Calculated properties

DFT-PBEsol gives the neutral tantalum vacancy in TaSbO5 (space group Amm2) (28-atom supercell) (remark: doubtful: the moment doesn't fit the electron count, so bands are partly filled on this k-mesh) a total spin magnetic moment of the cell of 2.559 μB and a maximum spin magnetic moment on a single atom of 1.101 μB. DFT-PBEsol gives nitrogen replacing oxygen (4-fold site) in NaLiNb2O6 (space group R3) (substituted fraction x = 1/24) a total spin magnetic moment of the cell of 1 μB and a maximum spin magnetic moment on a single atom of 0.532 μB. MS2 gives a neutral Rb vacancy (12-fold site) in Rb3TaO8 (space group I-42m) (24-atom cell) a total spin magnetic moment of the cell of 1 μB and a maximum spin magnetic moment on a single atom of 0.082 μB. DFT-PBEsol gives oxygen replacing nitrogen in BAlN2 (space group P-4m2) (with 6.25% oxygen and -1% equibiaxial strain parallel to (001) in the ordered crystal's frame) (remark: doubtful: the moment doesn't fit the electron count, so bands are partly filled on this k-mesh) a total spin magnetic moment of the cell of 0.594 μB and a maximum spin magnetic moment on a single atom of 0.061 μB. DFT (LDA) gives Ge substituting for Ga in InGaSe2 (space group P-3m1) (under -1.2% of biaxial strain in the (0001) plane, 1 in 8) (remark: doubtful: the moment doesn't fit the electron count, so bands are partly filled on this k-mesh) a total spin magnetic moment of the cell of 0.627 μB and a maximum spin magnetic moment on a single atom of 0.110 μB. DFT (LDA) predicts that neutral sulfur on the molybdenum site (site 4 of 4) in ordered MoS1.25Se0.75 (space group P3m1) (36-atom supercell) (remark: doubtful) has a total spin magnetic moment of the cell of 0.091 μB. HSE03 predicts that selenium replacing phosphorus (4-fold site) in FeTi2P2Cl2 (space group P1) (substituted fraction x = 1/8) has a total spin magnetic moment of the cell of 7.088 μB and a maximum spin magnetic moment on a single atom of 2.714 μB. HSEsol predicts that Ge substituting for Al in wurtzite AlSb (space group P63mc) (5.56% Ge) (remark: doubtful) has a total spin magnetic moment of the cell of 1 μB. DFT-PBEsol predicts that gold replacing platinum in platinous iodide (space group P-1) (substituted fraction x = 1/12) (remark: doubtful) has a total spin magnetic moment of the cell of 0.316 μB and a maximum spin magnetic moment on a single atom of 0.057 μB. HSEsol gives a neutral N interstitial in alpha-MnTe (space group P63/mmc) (36-atom cell) a total spin magnetic moment of the cell of 0.346 μB and a maximum spin magnetic moment on a single atom of 4.452 μB. DFT-PBEsol predicts that neutral bismuth on the tellurium site (site 2 of 6) in a sheet of Bi3SbTe6 (20-atom supercell) (remark: doubtful: the moment doesn't fit the electron count, so bands are partly filled on this k-mesh) has a total spin magnetic moment of the cell of 0.715 μB and a maximum spin magnetic moment on a single atom of 0.060 μB. HSEsol gives P substituting for O in rutile GeO2 (space group P42/mnm) (1 in 16) a total spin magnetic moment of the cell of 0.993 μB and a maximum spin magnetic moment on a single atom of 0.429 μB. DFT-PBE predicts that P substituting for O (3-fold site) in SrAg4PbO4 (space group C2) (1 in 12) has a total spin magnetic moment of the cell of 1 μB and a maximum spin magnetic moment on a single atom of 0.208 μB. r²SCAN+D3(BJ)-ATM predicts that the neutral indium vacancy in ordered In0.25Ga0.75As (space group P-43m) (32-atom supercell) (remark: doubtful: the moment doesn't fit the electron count, so bands are partly filled on this k-mesh) has a total spin magnetic moment of the cell of 1.889 μB and a maximum spin magnetic moment on a single atom of 0.167 μB. DFT-PBE gives lead replacing indium in indium digermanate (space group Fd-3m) (substituted fraction x = 1/8) (remark: doubtful) a total spin magnetic moment of the cell of 0.106 μB and a maximum spin magnetic moment on a single atom of 0.027 μB. rSCAN gives a neutral hydrogen interstitial in antifluorite dilithium sulfide (space group Fm-3m) (48-atom supercell) a total spin magnetic moment of the cell of 1 μB. DFT-PBEsol predicts that the neutral nitrogen vacancy (site 2 of 2) in beta-trisilicon tetranitride (28-atom supercell) (remark: doubtful) has a total spin magnetic moment of the cell of 0.306 μB and a maximum spin magnetic moment on a single atom of 0.043 μB. r²SCAN+rVV10 predicts that the neutral iron vacancy in NiFeSb (space group R3m) (24-atom supercell) has a total spin magnetic moment of the cell of 4.052 μB and a maximum spin magnetic moment on a single atom of 3.321 μB. DFT-HSE06 predicts that the neutral aluminum vacancy (site 4 of 4) in ordered AlAs0.25Sb0.75 (space group Cm) (32-atom supercell) has a total spin magnetic moment of the cell of 1 μB and a maximum spin magnetic moment on a single atom of 0.168 μB. LAK gives indium replacing silicon in HfSiC2 (space group R3m) (doped with 14.3% indium) (remark: doubtful) a total spin magnetic moment of the cell of 0.313 μB and a maximum spin magnetic moment on a single atom of 0.015 μB. LDA+U gives the neutral silver vacancy in scheelite-type silver(I) perrhenate (24-atom supercell) a total spin magnetic moment of the cell of 0.986 μB and a maximum spin magnetic moment on a single atom of 0.190 μB. DFT-PBE predicts that nitrogen replacing oxygen (3-fold site) in InGaAl2O6 (space group R3) (doped with 16.7% nitrogen) has a total spin magnetic moment of the cell of 1 μB and a maximum spin magnetic moment on a single atom of 0.517 μB. DFT-r2SCAN gives antimony replacing tin in lead tin tetrafluoride (space group C222_1) (substituted fraction x = 1/4) (remark: doubtful) a total spin magnetic moment of the cell of 1 μB. PW91 predicts that a neutral In vacancy in InGa2N3 (space group I-4m2) (30-atom cell) has a total spin magnetic moment of the cell of 3 μB and a maximum spin magnetic moment on a single atom of 0.221 μB.